When FeCo3 (Fm-3m) is calculated with r²SCAN+DMFT at 600 K with a fixed double counting, the DMFT luminous transmittance of a 10 nm thick metallic film is 20 %, the band gap in the paramagnetic state (DMFT optics) is 0.0 eV, the conductivity spectral weight from 0 to 0.5 eV in DMFT, normalised to its band-theory value is 65 %, the α_DMFT(λ = 5000 nm) is 42.8 per μm, the DMFT reflectance at 5000 nm is 90 % and the flat-surface solar absorptivity calculated by DMFT is 27.7 %.
When V6Mo5Rh (Immm) is calculated with phonons alone in r²SCAN, at 300 K, the electron mean free path λ at room temperature (r2SCAN, with any SOC correction) is 9.8 nm and the phonon-limited electrical resistivity at room temperature (r2SCAN, including any spin-orbit correction) is 10.70 micro-ohm cm.
We ran HSE on Na2MnS2 (Ibam) and found that its calculated electronic band gap is 3.48 eV.
When hollandite-type MnO2 (temperature: 700, grain: 20) is calculated with r²SCAN+U (remark: without scattering by spins), the lattice thermal conductivity along the most conductive direction at 700 K (BTE, r2SCAN+U) is 36.98 W m-1 K-1, the average κ_L at 700 K without isotope scattering (r2SCAN+U, phonon BTE) is 20.45 W m-1 K-1, the BTE-calculated LTC along the a axis at 700 K using r2SCAN+U is 12.16 W m-1 K-1, the b-axis κ_L at 700 K from the phonon BTE with r2SCAN+U is 12.16 W m-1 K-1 and the κ_L along c at 700 K (r2SCAN+U, phonon BTE) is 36.98 W m-1 K-1.
When Cd2ZnO3 (Imm2) is calculated with r²SCAN, the formation energy from the elements is -1.30 eV per atom.
We ran r²SCAN on Nd2Rh2Pd4B (P4/mmm) and found that its crystallographic density D_x is 10.29 g cm⁻³, its formation energy ΔE_cp relative to the most competing phases is 28 meV per atom and its total DOS at the Fermi energy is 0.20 per eV per atom.
When LiSrB3S6 (Cc) is calculated with r²SCAN, the electronic part of the relative permittivity at the r²SCAN level is 4.19.
When Ho3GeSe2 (Immm) is calculated with r²SCAN, the crystallographic density D_x is 8.38 g cm⁻³, the formation energy ΔE_cp relative to the most competing phases is -18 meV per atom and the total DOS at the Fermi energy is 0.26 per eV per atom.
When ilmenite-type ZnTiO3 is calculated with vdW-DF3-opt2, the calculated electronic band gap is 3.06 eV. In experiments on it, the band gap is 3.06 eV.
When pyrochlore Lu2Sn2O7 (temperature: 300, mass of: Lu, mass: 45.0) is calculated with Boltzmann equation in r²SCAN, with Lu's mass set to 45, the Tr(κ_ph)/3 at room temperature from the phonon Boltzmann equation at the r2SCAN level, with one atomic species assigned a different mass is 4.01 W m-1 K-1, the largest principal value of the r2SCAN BTE lattice thermal conductivity tensor at room temperature with the mass of one element artificially altered is 4.01 W m-1 K-1, the lowest directional κ_L at room temperature (r2SCAN, phonon BTE, mass of one element altered) is 4.01 W m-1 K-1, the lattice thermal conductivity anisotropy κ_max/κ_min at room temperature with one element's mass changed (BTE, r2SCAN) is 1.00, the isotopically pure average lattice thermal conductivity at room temperature (r2SCAN, BTE, one element's mass changed) is 4.01 W m-1 K-1 and the average frequency-normalised phonon broadening at room temperature from Boltzmann transport in r2SCAN with a modified mass for one element is 5.91 %.
We ran r²SCAN+rVV10 on Ca3PbSe4 (Pmmm) and found that its lattice contribution to the thermal conductivity at room temperature, maximized over direction (Boltzmann equation, r2SCAN functional) is 6.15 W m-1 K-1.
We ran r²SCAN on InTa2Se4 (Imm2) and found that its volume per atom is 24.9 Å^3/atom.